crystal, symmetry, method, result, experimental value
AlTi2B2, Cmmm, DFT (r2SCAN), "electrons per atom (filled shells, Ti 3d) 2.9; band centre from the Fermi level (filled shells, Ti 3d) -2.60 eV; electrons per atom (filled shells, Al 3p) 2.2; band centre from the Fermi level (filled shells, Al 3p) -3.77 eV; electrons per atom (filled shells, B 2p) 2.6; band centre from the Fermi level (filled shells, B 2p) -4.58 eV", -
Cd2HgCl6, C2/m, r2SCAN with spin–orbit coupling, valence spin splitting 0.00 meV; valence spin splitting coefficient α 0.00 eV Å; conduction spin splitting 0.00 meV; conduction spin splitting coefficient α 0.00 eV Å, -
IrPbTlO4, Imma, DFT (r2SCAN), plasma frequency 1.13 eV; rms Fermi velocity 2.73 ×10⁵ m/s; resistivity times mean free path 122 ×10⁻¹⁶ Ω m²; lowest plasma frequency 0.76 eV; highest plasma frequency 1.47 eV; resistivity times mean free path along best axis 75.1 ×10⁻¹⁶ Ω m², -
PaMn2AgO6, R3, r2SCAN+U, energy of formation -2.30 eV/atom, -
ThMnBr, P-3m1, hybrid DFT (HSE06), calculated least direct gap 0.38 eV; calculated band gap with spin-orbit coupling 0.27 eV, -
In4Ag9, P-43m, DFT (r2SCAN), "electrons per atom (filled shells, Ag 4d) 9.8; band centre from the Fermi level (filled shells, Ag 4d) -5.16 eV; electrons per atom (filled shells, In 5s) 1.4; band centre from the Fermi level (filled shells, In 5s) -5.82 eV; electrons per atom (filled shells, In 5p) 2.5; band centre from the Fermi level (filled shells, In 5p) -3.25 eV", -
Ca3In2As4, Pnnm, r2SCAN+rVV10, shear modulus 33.5 GPa; Young's modulus 82.5 GPa; Poisson ratio 0.23; density 4.70 g/cm³; hydrostatic bulk modulus 49.7 GPa; universal anisotropy index 0.36, Ca3In2As4 (orthorhombic): density 4.69 g/cm³ (calculated from X-ray cell)
NaYbC2O6, Pmc2_1, hybrid DFT (HSE06), calculated least direct gap 3.25 eV, -